Relaxed structures from a DFT study of interstitial O near the interface of SiO2 on Si(111)

They can include metastable forms and reference structures, such as a clean host or a free molecule. Learned potentials proposed many of the starting structures, and made any amorphous part.

A periodic cell (H6O86Si182), relaxed in r2SCAN:
274
Lattice="11.5491 0 0 0 13.3358 0 -0.2515 0.7446 30.4363" pbc="T T T"
Si 7.599 0.186 0.638
Si 9.532 3.616 0.553
Si 11.424 0.276 0.686
Si 1.946 3.439 0.721
Si 0.018 6.888 0.718
Si 3.739 6.93 0.734
Si 1.844 10.264 0.707
Si 5.598 10.322 0.681
Si 9.576 10.251 0.657
Si 3.766 0.376 0.761
Si 5.663 3.588 0.798
Si 7.607 6.844 0.839
Si 7.582 9.157 1.34
Si 7.635 2.45 1.376
Si 11.449 2.5 1.431
Si 1.836 12.509 1.421
Si 1.884 5.705 1.471
Si 9.6 5.796 1.476
Si 3.743 9.147 1.517
Si 11.481 9.126 1.471
Si 5.659 12.512 1.494
Si 9.53 12.46 1.468
Si 5.647 5.806 1.564
Si 3.81 2.487 1.732
Si 7.611 9.143 3.744
Si 7.638 2.455 3.77
Si 11.466 2.48 3.808
Si 1.865 5.758 3.837
Si 9.58 5.787 3.831
Si 11.471 9.127 3.825
Si 1.84 12.483 3.798
Si 5.682 12.483 3.848
Si 9.54 12.464 3.822
Si 5.677 5.805 3.898
Si 3.768 9.139 3.861
Si 3.785 2.471 4.024
Si 1.819 1.348 4.649
Si 9.548 1.354 4.599
Si 7.633 4.679 4.587
Si 11.482 4.679 4.641
Si 1.843 7.999 4.601
Si 5.706 8.041 4.622
Si 9.529 8.025 4.585
Si 7.612 11.347 4.595
Si 3.752 11.37 4.627
Si 11.47 11.357 4.6
Si 5.736 1.351 4.662
Si 3.77 4.702 4.715
Si 7.637 4.684 6.95
Si 1.831 1.341 7.008
Si 5.726 1.343 7.007
Si 9.551 1.35 6.963
Si 3.777 4.693 7.043
Si 11.484 4.681 6.99
Si 1.852 8.006 6.957
Si 5.711 8.032 6.979
Si 9.544 8.017 6.958
Si 7.626 11.341 6.96
Si 3.766 11.36 6.988
Si 11.47 11.353 6.961
Si 1.835 10.228 7.744
Si 3.777 0.245 7.782
Si 7.641 0.221 7.766
Si 11.454 0.228 7.783
Si 1.846 3.568 7.789
Si 5.722 3.574 7.759
Si 9.55 3.572 7.75
Si 3.78 6.922 7.771
Si 7.624 6.903 7.763
Si 11.476 6.909 7.754
Si 9.55 10.236 7.757
Si 5.698 10.251 7.769
Si 1.855 3.571 10.138
Si 5.732 3.57 10.104
Si 9.556 3.575 10.101
Si -0.052 6.905 10.116
Si 3.787 6.909 10.118
Si 7.628 6.901 10.13
Si 1.833 10.217 10.1
Si 5.705 10.245 10.129
Si 9.559 10.232 10.124
Si 3.781 13.578 10.15
Si 7.639 13.556 10.118
Si 11.455 13.561 10.145
Si 7.648 2.443 10.889
Si -0.085 2.463 10.901
Si 3.802 2.49 10.896
Si 1.874 5.793 10.923
Si 5.694 5.778 10.912
Si 9.57 5.801 10.884
Si -0.082 9.109 10.941
Si 3.766 9.131 10.883
Si 7.633 9.129 10.91
Si 1.841 12.434 10.88
Si 5.714 12.463 10.929
Si 9.532 12.441 10.95
Si 7.667 2.437 13.238
Si -0.074 2.467 13.25
Si 3.822 2.516 13.245
Si 9.596 5.807 13.232
Si 3.762 9.125 13.226
Si 1.839 12.415 13.225
Si 1.899 5.79 13.291
Si 5.696 5.761 13.274
Si -0.088 9.095 13.319
Si 7.64 9.125 13.272
Si 9.514 12.439 13.321
Si 5.719 12.465 13.294
Si 1.892 1.339 13.848
Si 7.678 4.675 13.941
Si 5.721 1.381 14.03
Si -0.039 4.694 14.043
Si 5.691 8.008 13.952
Si 3.782 11.337 14.013
Si 9.574 1.34 14.098
Si 1.872 8.007 14.086
Si 9.519 7.984 14.13
Si -0.106 11.33 14.062
Si 3.786 4.694 14.218
Si 7.594 11.309 14.169
Si 1.929 1.306 16.13
Si 7.692 4.698 16.253
Si 5.646 7.999 16.268
Si 5.737 1.399 16.375
Si 0.049 4.773 16.39
Si 11.412 11.247 16.416
Si 3.768 11.35 16.354
Si 9.603 1.063 16.459
Si 9.478 7.915 16.526
Si 1.9 8.019 16.455
Si 7.525 11.209 16.583
Si 3.803 4.677 16.686
Si 0.121 13.475 17.042
Si 3.816 13.584 17.043
Si 1.834 10.258 17.099
Si 7.549 13.478 17.131
Si 1.818 3.415 17.164
Si 5.867 3.622 17.22
Si 7.426 6.809 17.16
Si -0.033 6.964 17.256
Si 5.536 10.101 17.265
Si 9.494 10.111 17.314
Si 9.65 3.991 17.374
Si 3.843 7.003 17.361
O 9.603 2.376 17.451
H 3.756 13.605 18.524
O 0.502 13.741 18.635
O 1.507 2.955 18.731
O 6.915 6.489 18.724
O 1.762 10.414 18.729
O 7.385 13.767 18.749
O 6.259 3.876 18.82
O 9.801 4.453 18.926
O 5.26 9.837 18.89
O 4.112 7.45 18.957
O 9.541 9.891 18.962
Si 1.133 1.597 19.536
Si 0.141 6.99 19.622
Si 6.588 5.212 19.698
Si 4.548 8.741 19.88
H 1.14 5.968 20.011
O 0.639 8.462 20.134
O 7.961 11.616 20.087
Si 7.987 13.225 20.129
Si 1.679 9.709 20.171
O 2.451 1.039 20.286
O 10.232 6.608 20.304
O 9.49 13.756 20.321
Si 9.53 5.132 20.365
Si 8.922 10.353 20.384
O 7.93 5.063 20.594
O 3.183 9.273 20.57
O 0.037 1.934 20.669
O 5.292 5.378 20.672
O 5.558 8.492 21.144
O 8.031 9.225 21.12
O 1.175 10.833 21.21
Si 10.547 0.944 21.413
O 10.103 10.751 21.389
O 7.138 13.758 21.36
O 4.715 1.375 21.506
O 10.203 4.34 21.583
Si 3.119 1.444 21.69
Si -0.108 11.376 22.016
O 11.321 12.988 22.004
O 2.677 2.952 22.106
Si 6.72 9.174 22.072
Si 5.141 5.532 22.28
Si 5.991 0.882 22.354
O 9.868 1.882 22.555
O 1.333 6.94 22.602
O 6.306 10.656 22.585
O 6.575 6.132 22.695
O 3.878 6.461 22.724
Si 10.397 3.396 22.868
O 2.632 13.771 22.868
H 0.577 7.375 23.002
O 5.056 4.133 23.092
O 6.578 2.045 23.291
O 0.383 3.288 23.27
O 5.556 13.011 23.31
Si 1.954 3.376 23.501
O 7.062 8.436 23.494
O 0.02 10.864 23.531
Si 2.495 6.379 23.585
Si 6.032 11.589 23.873
O 2.333 4.837 23.999
Si 6.969 6.915 24.034
Si 5.968 3.277 24.115
O 9.693 4.064 24.145
Si 2.279 0.729 24.431
O 8.371 6.349 24.647
O 2.387 2.324 24.652
O 0.756 13.644 24.716
O 7.202 4.064 24.77
O 4.819 11.06 24.795
O 7.333 11.764 24.837
H 9.864 13.095 24.843
O 2.297 10.896 24.942
O 2.373 7.149 25.015
Si 0.717 10.597 24.952
Si 8.607 4.783 25.068
O 5.737 6.628 25.069
O 5.039 2.802 25.348
O 0.579 9.032 25.279
O 3.314 13.262 25.378
Si 3.547 11.671 25.583
Si 11.096 13.073 25.628
O 0.002 11.558 26.037
Si 1.465 7.948 26.086
Si 7.537 11.982 26.432
O 9.039 4.661 26.622
Si 5.695 6.252 26.65
O 7.518 13.55 26.819
Si 5.072 3.22 26.91
O 0.338 7.135 26.944
O 8.937 11.299 26.88
O 10.894 13.966 26.949
O 5.769 4.683 27.013
O 7.013 7.003 27.164
O 2.465 8.606 27.179
O 6.363 11.26 27.247
O 3.758 11.432 27.173
O 4.332 6.774 27.31
O 3.605 3.284 27.558
O 5.893 2.107 27.731
O 8.457 2.42 27.828
O 10.907 3.159 27.785
O 10.623 9.371 27.783
O 1.53 1.754 27.903
Si 9.393 3.719 27.891
Si 7.288 1.34 27.956
Si -0.071 1.66 28.032
Si 3.747 8.088 28.024
O 4.9 9.213 28.01
Si 5.021 10.822 27.99
O 9.458 7.047 28.068
Si 10.897 7.782 28.06
Si 9.298 10.269 28.072
O 8.056 9.231 28.225
Si 7.959 7.618 28.281
Si 2.664 2.609 28.672
O 9.213 4.45 29.329
O 9.454 11.1 29.446
O 7.304 14.032 29.436
O 11.053 1.088 29.481
O 0.001 7.6 29.52
O 3.346 7.717 29.531
O 5.071 11.338 29.51
O 3.492 1.552 29.594
O 1.97 3.793 29.561
O 7.278 7.215 29.672
H 1.616 10.96 29.651
H 5.248 4.351 29.752

A periodic cell (H6O86Si182), relaxed in r2SCAN:
274
Lattice="11.5491 0 0 0 13.3358 0 -0.2515 0.7446 30.4363" pbc="T T T"
Si 9.535 3.62 0.539
Si 7.62 0.2 0.63
Si 11.432 0.267 0.676
Si 1.952 3.44 0.722
Si 0.033 6.893 0.729
Si 3.755 6.923 0.734
Si 1.848 10.266 0.704
Si 5.606 10.332 0.687
Si 9.581 10.252 0.667
Si 3.781 0.379 0.77
Si 5.666 3.591 0.802
Si 7.613 6.847 0.836
Si 7.585 9.16 1.341
Si 7.641 2.459 1.378
Si 11.45 2.497 1.414
Si 1.846 12.511 1.418
Si 1.895 5.706 1.476
Si 9.607 5.8 1.468
Si 3.748 9.147 1.507
Si 11.488 9.13 1.478
Si 5.678 12.522 1.492
Si 9.538 12.463 1.472
Si 5.658 5.806 1.572
Si 3.813 2.491 1.739
Si 7.608 9.151 3.743
Si 7.637 2.466 3.771
Si 11.462 2.485 3.797
Si 1.865 5.764 3.838
Si 9.578 5.795 3.825
Si 11.469 9.135 3.829
Si 1.84 12.49 3.795
Si 5.687 12.494 3.847
Si 9.54 12.472 3.825
Si 5.677 5.812 3.902
Si 3.766 9.145 3.852
Si 3.783 2.479 4.029
Si 1.814 1.355 4.644
Si 9.545 1.363 4.599
Si 7.633 4.69 4.589
Si 11.479 4.685 4.633
Si 1.84 8.007 4.598
Si 9.525 8.034 4.583
Si 5.702 8.051 4.62
Si 3.753 11.377 4.619
Si 7.611 11.355 4.595
Si 11.469 11.365 4.6
Si 5.735 1.36 4.664
Si 3.769 4.711 4.716
Si 1.821 1.35 7.003
Si 5.718 1.354 7.008
Si 9.542 1.362 6.963
Si 3.768 4.705 7.041
Si 7.629 4.699 6.95
Si 11.473 4.693 6.983
Si 1.841 8.019 6.952
Si 5.701 8.045 6.977
Si 9.533 8.032 6.956
Si 3.759 11.37 6.982
Si 7.619 11.353 6.959
Si 11.462 11.363 6.959
Si 9.54 3.585 7.746
Si 11.463 6.923 7.748
Si 1.827 10.239 7.741
Si 7.632 0.231 7.768
Si 11.443 0.237 7.781
Si 3.767 0.255 7.777
Si 1.835 3.579 7.778
Si 5.711 3.588 7.755
Si 3.767 6.936 7.765
Si 7.613 6.92 7.763
Si 5.69 10.264 7.766
Si 9.542 10.251 7.76
Si 3.765 0.254 10.145
Si 1.834 3.583 10.124
Si 5.712 3.589 10.098
Si 9.537 3.592 10.095
Si -0.076 6.925 10.109
Si 3.763 6.927 10.11
Si 7.61 6.925 10.131
Si 1.818 10.231 10.096
Si 5.692 10.261 10.125
Si 9.543 10.256 10.13
Si 7.622 13.567 10.121
Si 11.438 13.571 10.141
Si 3.781 2.504 10.883
Si 7.625 2.459 10.875
Si 11.443 2.473 10.883
Si 1.846 5.806 10.905
Si 5.671 5.802 10.898
Si 9.549 5.819 10.881
Si 3.752 9.148 10.878
Si 11.448 9.13 10.944
Si 7.618 9.155 10.918
Si 1.825 12.445 10.876
Si 5.694 12.475 10.933
Si 9.516 12.464 10.969
Si -0.104 2.477 13.225
Si 3.789 2.529 13.231
Si 7.635 2.458 13.22
Si 9.567 5.826 13.229
Si 3.747 9.143 13.22
Si 1.819 12.424 13.221
Si 1.859 5.804 13.267
Si 5.659 5.792 13.255
Si 11.436 9.123 13.325
Si 7.622 9.161 13.284
Si 5.693 12.476 13.301
Si 9.49 12.474 13.348
Si 1.857 1.347 13.829
Si 7.634 4.698 13.907
Si 5.692 1.395 14.014
Si -0.072 4.693 14.025
Si 5.678 8.035 13.954
Si 3.755 11.346 14.03
Si 9.541 1.385 14.106
Si 1.852 8.019 14.054
Si 9.493 8.005 14.135
Si 11.424 11.361 14.079
Si 3.746 4.716 14.181
Si 7.572 11.348 14.203
Si 1.917 1.317 16.104
Si 7.596 4.729 16.212
Si 5.652 8.054 16.273
Si 5.635 1.428 16.353
Si -0.059 4.693 16.376
Si 1.875 7.988 16.409
Si 3.727 11.335 16.379
Si 11.403 11.276 16.435
Si 9.316 1.556 16.475
Si 9.45 7.941 16.532
Si 3.725 4.718 16.632
Si 7.532 11.338 16.632
Si 3.769 13.58 17.019
Si 1.775 3.407 17.147
Si 1.787 10.207 17.102
Si 5.756 3.65 17.156
Si 9.498 3.779 17.193
Si 7.403 6.824 17.171
Si -0.064 6.911 17.176
Si 7.473 13.659 17.181
Si 3.836 7.025 17.322
Si 5.539 10.154 17.294
Si 9.481 10.156 17.328
Si 0.329 13.415 17.256
O 10.477 0.873 17.412
H 3.745 13.638 18.497
O 1.551 2.897 18.711
O 6.906 6.468 18.73
O 1.657 10.256 18.734
O 7.413 0.548 18.82
O 6.13 3.878 18.759
O 9.661 3.955 18.835
O 0.982 13.528 18.759
O 4.127 7.419 18.925
O 5.224 9.836 18.906
O 9.556 9.933 18.974
Si 0.136 6.805 19.508
Si 1.364 1.542 19.585
Si 6.548 5.166 19.662
H 1.157 5.8 19.885
Si 4.528 8.704 19.873
O 10.211 6.291 20.048
O 0.589 8.255 20.131
O 7.977 11.676 20.071
Si 9.494 4.829 20.198
Si 1.608 9.526 20.166
Si 8.06 13.284 20.158
O 2.737 1.199 20.343
O 9.587 13.756 20.339
Si 8.897 10.384 20.382
O 7.907 4.893 20.495
O 3.132 9.154 20.553
O 0.214 1.82 20.676
O 5.298 5.362 20.685
O 7.974 9.248 21.056
O 5.527 8.478 21.151
O 1.107 10.614 21.237
Si 10.694 0.867 21.419
O 10.039 10.732 21.448
O 7.274 13.801 21.44
O 10.173 4.13 21.468
O 4.888 1.518 21.663
Si 3.29 1.562 21.797
Si -0.118 11.271 22.036
O -0.113 12.881 21.963
Si 6.701 9.171 22.056
O 2.784 3.038 22.231
Si 5.209 5.505 22.296
Si 6.146 0.92 22.458
O 10.084 1.779 22.621
O 1.404 6.805 22.612
O 6.29 10.647 22.591
O 6.653 6.119 22.669
Si 10.459 3.351 22.841
O 3.952 6.421 22.779
O 2.735 13.844 22.904
H 0.612 7.207 22.974
O 5.183 4.1 23.098
O 0.445 3.479 23.246
O 5.643 13.026 23.346
O 6.758 2.037 23.44
O 7.095 8.432 23.464
Si 1.998 3.43 23.597
Si 2.573 6.356 23.645
O -0.002 10.821 23.569
Si 6.057 11.579 23.889
Si 7.036 6.91 24.01
O 9.673 4.027 24.066
Si 6.06 3.282 24.175
O 2.453 4.842 24.177
Si 2.286 0.737 24.452
O 8.45 6.36 24.616
O 2.317 2.325 24.734
O 0.764 13.603 24.658
O 4.825 11.08 24.8
H 9.869 13.078 24.839
O 7.238 4.111 24.872
O 2.305 10.896 24.947
O 7.361 11.716 24.855
O 2.416 7.212 25.02
Si 0.724 10.594 24.98
Si 8.679 4.796 25.053
O 5.809 6.618 25.052
O 0.584 9.038 25.334
O 5.063 2.815 25.359
O 3.305 13.265 25.413
Si 3.551 11.674 25.596
Si 11.11 13.073 25.61
Si 1.495 7.961 26.114
O 0.021 11.572 26.059
Si 7.558 11.976 26.444
O 9.173 4.685 26.59
Si 5.739 6.254 26.635
O 7.534 13.549 26.812
O 10.924 0.664 26.909
Si 5.086 3.228 26.924
O 8.96 11.303 26.898
O 5.771 4.693 27.039
O 0.375 7.129 26.968
O 7.066 6.986 27.156
O 2.49 8.618 27.212
O 3.77 11.423 27.182
O 4.377 6.81 27.268
O 6.38 11.265 27.264
O 3.615 3.279 27.562
O 5.912 2.112 27.74
O 8.473 2.45 27.745
O 10.944 3.155 27.832
O 10.648 9.371 27.799
Si 7.319 1.358 27.935
O 1.554 1.732 27.927
Si 9.433 3.728 27.873
Si -0.047 1.647 28.037
Si 3.782 8.089 28.032
Si 5.036 10.832 28.006
O 9.49 7.046 28.1
Si 10.929 7.783 28.077
O 4.926 9.223 28.052
Si 9.321 10.266 28.083
O 8.079 9.227 28.223
Si 7.986 7.614 28.287
Si 2.683 2.606 28.683
O 9.203 4.444 29.314
O 7.369 0.737 29.425
O 11.056 1.042 29.468
O 0.037 7.609 29.535
O 3.389 7.671 29.529
O 9.467 11.096 29.458
O 5.081 11.369 29.519
O 3.521 1.559 29.605
O 1.986 3.793 29.564
H 1.61 10.963 29.648
O 7.279 7.22 29.669
H 5.246 4.358 29.758

A periodic cell (H6O86Si182, charge -2), relaxed in r2SCAN:
274
Lattice="11.5491 0 0 0 13.3358 0 -0.2515 0.7446 30.4363" pbc="T T T"
Si 9.51 3.629 0.569
Si 7.578 0.201 0.657
Si 11.403 0.289 0.704
Si 1.923 3.456 0.733
Si 0 6.905 0.736
Si 1.818 10.282 0.722
Si 5.579 10.337 0.702
Si 9.553 10.263 0.676
Si 3.745 0.392 0.78
Si 5.638 3.603 0.814
Si 3.721 6.946 0.752
Si 7.587 6.861 0.854
Si 7.612 2.465 1.391
Si 11.427 2.514 1.443
Si 7.559 9.172 1.361
Si 1.815 12.527 1.439
Si 1.866 5.72 1.487
Si 9.58 5.811 1.487
Si 11.459 9.14 1.49
Si 3.719 9.164 1.53
Si 5.638 12.527 1.51
Si 9.509 12.473 1.484
Si 5.629 5.821 1.581
Si 3.785 2.503 1.749
Si 7.621 2.469 3.784
Si 11.448 2.493 3.822
Si 9.564 5.801 3.843
Si 11.453 9.139 3.844
Si 7.593 9.157 3.762
Si 1.823 12.497 3.815
Si 9.523 12.476 3.838
Si 1.849 5.771 3.852
Si 5.662 5.819 3.915
Si 3.749 9.154 3.873
Si 5.665 12.496 3.864
Si 3.766 2.485 4.041
Si 9.535 1.366 4.607
Si 7.622 4.691 4.596
Si 11.469 4.691 4.647
Si 1.83 8.01 4.609
Si 9.515 8.037 4.595
Si 5.69 8.054 4.629
Si 3.739 11.381 4.637
Si 7.597 11.359 4.605
Si 11.457 11.368 4.609
Si 1.803 1.359 4.658
Si 5.721 1.364 4.668
Si 3.758 4.715 4.724
Si 1.822 1.35 7.016
Si 5.716 1.352 7.014
Si 9.543 1.359 6.97
Si 7.631 4.693 6.959
Si 11.476 4.689 6.997
Si 1.845 8.014 6.964
Si 5.703 8.043 6.986
Si 9.537 8.025 6.966
Si 7.618 11.349 6.969
Si 3.757 11.368 6.998
Si 11.463 11.361 6.97
Si 3.77 4.702 7.052
Si 1.83 10.233 7.744
Si 7.635 0.228 7.763
Si 11.448 0.234 7.783
Si 3.771 0.253 7.781
Si 1.843 3.575 7.787
Si 5.718 3.582 7.756
Si 9.547 3.579 7.75
Si 3.777 6.93 7.77
Si 7.619 6.91 7.761
Si 11.472 6.917 7.752
Si 9.546 10.243 7.756
Si 5.693 10.259 7.769
Si 1.864 3.573 10.136
Si 5.742 3.571 10.1
Si 9.567 3.576 10.101
Si -0.043 6.906 10.112
Si 3.796 6.908 10.117
Si 7.636 6.901 10.128
Si 1.841 10.216 10.099
Si 5.713 10.247 10.128
Si 9.567 10.232 10.12
Si 3.787 13.58 10.148
Si 7.645 13.555 10.114
Si 11.461 13.559 10.144
Si 7.661 2.442 10.877
Si -0.071 2.46 10.894
Si 3.815 2.49 10.885
Si 1.886 5.793 10.91
Si 5.708 5.777 10.901
Si 9.583 5.801 10.873
Si -0.072 9.107 10.929
Si 3.778 9.127 10.874
Si 7.644 9.128 10.899
Si 1.852 12.432 10.869
Si 9.542 12.439 10.938
Si 5.723 12.463 10.916
Si 7.684 2.432 13.226
Si -0.053 2.46 13.242
Si 3.838 2.512 13.235
Si 9.614 5.802 13.221
Si 3.779 9.118 13.216
Si 1.853 12.408 13.214
Si 1.917 5.786 13.278
Si 5.714 5.756 13.263
Si -0.074 9.088 13.307
Si 7.657 9.12 13.26
Si 9.529 12.435 13.309
Si 5.732 12.461 13.28
Si 1.914 1.329 13.833
Si 7.698 4.667 13.927
Si 5.712 8.001 13.935
Si 5.742 1.376 14.013
Si -0.018 4.687 14.027
Si -0.089 11.321 14.045
Si 3.799 11.328 13.996
Si 9.596 1.336 14.081
Si 1.889 8.001 14.068
Si 9.537 7.978 14.116
Si 7.611 11.303 14.148
Si 3.808 4.689 14.2
Si 1.956 1.296 16.117
Si 7.716 4.691 16.241
Si 5.672 7.992 16.252
Si 3.79 11.338 16.337
Si 9.629 1.057 16.439
Si 5.762 1.391 16.358
Si 0.072 4.757 16.374
Si 1.925 8.008 16.438
Si -0.114 11.239 16.4
Si 9.5 7.909 16.513
Si 7.547 11.202 16.561
Si 3.829 4.671 16.666
Si 0.145 13.466 17.027
Si 3.844 13.572 17.031
Si 1.847 3.406 17.148
Si 7.45 6.802 17.148
Si 1.855 10.247 17.082
Si 7.577 13.47 17.112
Si 5.889 3.614 17.204
Si -0.01 6.95 17.237
Si 5.56 10.094 17.249
Si 3.868 6.994 17.343
Si 9.514 10.109 17.298
O 9.625 2.364 17.446
Si 9.672 3.98 17.361
H 3.789 13.588 18.513
O 0.515 13.734 18.632
O 1.535 2.949 18.725
O 6.936 6.485 18.72
O 1.777 10.402 18.72
O 7.413 13.756 18.738
O 6.269 3.87 18.815
O 9.818 4.429 18.926
O 5.285 9.83 18.884
O 4.136 7.439 18.95
O 9.547 9.904 18.957
Si 1.15 1.593 19.519
Si 0.156 6.977 19.598
Si 6.602 5.207 19.683
Si 4.568 8.733 19.863
H 1.15 5.957 20.01
O 0.657 8.445 20.13
O 7.966 11.621 20.121
Si 8 13.231 20.123
Si 1.697 9.693 20.155
O 2.463 1.034 20.288
O 10.247 6.597 20.294
O 9.505 13.753 20.328
Si 9.54 5.123 20.351
Si 8.934 10.355 20.379
O 7.941 5.057 20.59
O 3.202 9.262 20.561
O 0.06 1.933 20.664
O 5.309 5.376 20.67
O 5.572 8.489 21.141
O 8.049 9.226 21.124
O 1.194 10.813 21.206
O 7.148 13.789 21.347
Si 10.574 0.94 21.406
O 10.119 10.747 21.386
O 4.72 1.388 21.517
O 10.204 4.337 21.583
Si 3.122 1.446 21.689
Si -0.087 11.368 22.003
O 11.349 12.982 21.992
O 2.676 2.952 22.11
Si 6.732 9.17 22.067
Si 5.153 5.529 22.274
Si 6.002 0.889 22.35
O 9.901 1.873 22.558
O 1.348 6.927 22.606
O 6.317 10.649 22.592
O 6.585 6.125 22.701
O 3.893 6.459 22.731
Si 10.402 3.397 22.867
O 2.638 13.773 22.871
H 0.595 7.376 22.997
O 5.064 4.128 23.086
O 6.581 2.042 23.308
O 0.387 3.319 23.282
O 5.57 13.006 23.293
Si 1.96 3.381 23.506
O 7.072 8.431 23.491
O 0.034 10.866 23.524
Si 2.51 6.378 23.594
Si 6.04 11.59 23.872
O 2.359 4.835 24.01
Si 6.975 6.913 24.038
Si 5.965 3.278 24.123
O 9.68 4.048 24.144
Si 2.281 0.729 24.433
O 8.377 6.346 24.648
O 2.384 2.324 24.655
O 0.76 13.642 24.718
O 7.196 4.067 24.78
O 4.821 11.067 24.79
O 7.334 11.772 24.844
H 9.868 13.101 24.845
Si 0.722 10.6 24.948
O 2.302 10.902 24.944
O 2.372 7.148 25.023
Si 8.606 4.779 25.073
O 5.742 6.634 25.074
O 5.026 2.811 25.35
O 0.586 9.034 25.274
O 3.32 13.266 25.377
Si 3.553 11.675 25.587
Si 11.097 13.077 25.634
O 0.001 11.558 26.032
Si 1.465 7.952 26.095
Si 7.532 11.993 26.443
O 9.041 4.666 26.624
Si 5.693 6.257 26.657
O 7.505 13.561 26.825
Si 5.052 3.225 26.917
O 8.935 11.315 26.887
O 5.754 4.686 27.012
O 0.332 7.15 26.953
O 10.897 13.968 26.953
O 7.018 6.995 27.169
O 2.468 8.614 27.179
O 6.356 11.268 27.248
O 3.76 11.437 27.174
O 4.331 6.787 27.311
O 3.586 3.291 27.56
O 5.873 2.107 27.729
O 8.434 2.434 27.815
O 10.889 3.158 27.789
O 10.614 9.385 27.782
O 1.518 1.767 27.91
Si 9.379 3.725 27.904
Si 7.272 1.349 27.968
Si -0.081 1.664 28.048
Si 3.745 8.096 28.037
O 4.899 9.221 28.007
Si 5.019 10.83 28.005
O 9.454 7.059 28.076
Si 10.892 7.798 28.076
Si 9.288 10.279 28.081
O 8.045 9.238 28.197
Si 7.952 7.627 28.291
Si 2.648 2.624 28.69
O 9.192 4.457 29.334
O 7.291 14.048 29.445
O 11.034 1.091 29.488
O -0.006 7.621 29.53
O 3.34 7.728 29.537
O 9.429 11.102 29.455
O 5.064 11.347 29.517
O 3.476 1.567 29.604
O 1.952 3.812 29.564
O 7.261 7.244 29.677
H 1.583 10.982 29.664
H 5.219 4.368 29.767
